Calculated properties

At the DFT (r2SCAN) level, Ga3Ba2Ge (Fmmm, no. 69) shows a net spin moment of 0.0 μ_B/atom.

At the r2SCAN+rVV10 level, orthorhombic Sb2Se3(100) with an orthorhombic LiC(101) overlayer shows a W_sep of 0.236 J/m2, a minimum distance across the interface d_min of 2.60 Å and an interface dipole Δ of 0.195 eV.

According to DFT (r2SCAN), the NbSi2/CdS(0001) interface has an interfacial energy γ of 1.52 J/m2.

At the r2SCAN+rVV10 with HSE06 band edges level, P63mc CuI(0001)A on P63/mmc WSe2(0001) shows an Ev(CuI) - Ev(WSe2) of 0.558 eV and an Ec(CuI) - Ec(WSe2) of 1.74 eV.

At the r2SCAN+rVV10 level, hexagonal LaZn5(11-21) with a cubic Ni(100) overlayer shows a W_sep of 3.56 J/m2, a minimum distance across the interface d_min of 2.32 Å and a contact potential across the interface of 1.21 eV.

At the DFT (r2SCAN) level, an amorphous SiO2/HfO2 stack with an oxide layer whose cations are 50% gallium and 50% holmium (remark: a learned potential made the glass) shows a ΔVth of -0.071 V, a thickness increment Δt of 2.27 Å and a (E − E_crystalline oxide) per cation of 0.093 eV.

At the r2SCAN+rVV10 level, orthorhombic GeAsSe(001) with a tetragonal ZrH2(112) overlayer, fit 2 (remark: this method failed a lab check: work of separation) shows a W_sep of 1.08 J/m2.

According to r2SCAN+rVV10, hexagonal GaN(0001)B with a rhombohedral Al4C3(0001) overlayer, fit 3 has a W_sep of 3.10 J/m2, a minimum distance across the interface d_min of 1.93 Å and an interface dipole Δ of -2.55 eV.

At the r2SCAN+rVV10 with HSE06 band edges level, Fm-3m TaN(100) on F-43m ScPtSb(110), fit 2 (remark: this method failed a lab check: a barrier's change between two metals on one substrate) shows an Ec − EF at the interface of 1.05 eV and an EF − Ev at the interface of -0.275 eV.

At the r2SCAN+rVV10 level, cubic MgRh2O4(111) with a cubic Ag(111) overlayer, fit 3 shows a minimum distance across the interface d_min of 2.32 Å and an interface dipole Δ of 0.779 eV.

According to r2SCAN+rVV10 with HSE06 band edges, the tetragonal CuPN2(101)/monoclinic SrBi2O4(100) heterojunction has an Ev(CuPN2) - Ev(SrBi2O4) of 0.286 eV and an Ec(CuPN2) - Ec(SrBi2O4) of 0.0414 eV.

At the r2SCAN+rVV10 with HSE06 band edges level, Cmcm ZrGe2(010) on F-43m InAs(100) (remark: this method failed a lab check: a barrier's change between two metals on one substrate) shows an Ec − EF at the interface of -0.0969 eV and an EF − Ev at the interface of 0.388 eV.

According to HSE06 with spin–orbit coupling, GaSb/In0.875Al0.125As0.375Sb0.625 on GaSb(001) has an Ec(In0.875Al0.125As0.375Sb0.625) - Ec(GaSb) of -0.422 eV, an Ev(GaSb) - Ev(In0.875Al0.125As0.375Sb0.625) of 0.0710 eV, a computed bandgap of GaSb of 0.589 eV and a computed bandgap of In0.875Al0.125As0.375Sb0.625 of 0.238 eV.

According to r2SCAN+rVV10 with HSE06 band edges, I-42d AgGaS2(101) on Pm-3m SrTiO3(110) has an Ev(AgGaS2) - Ev(SrTiO3) of 1.46 eV and an Ec(AgGaS2) - Ec(SrTiO3) of 0.393 eV.

According to DFT (r2SCAN), TiFe6Ge6 (P6/mmm) has a computed VBM–CBM gap of 0.0 eV.

At the r2SCAN+rVV10 with HSE06 band edges level, the monoclinic MnPS3(001)/trigonal Mg4Nb2O9(0001) heterojunction shows an Ev(MnPS3) - Ev(Mg4Nb2O9) of -0.363 eV and an Ec(MnPS3) - Ec(Mg4Nb2O9) of -2.62 eV.